r2SCAN+rVV10 predicts that a (130)-oriented surface of ZnNiSc [Cmcm, orthorhombic] (ISPIN = 1) has an E_surf of 1.70 J/m2.

r2SCAN+U gives a (22-1)-oriented surface of pyroxene MnSrGe2O6 an E_surf of 0.92 J/m2.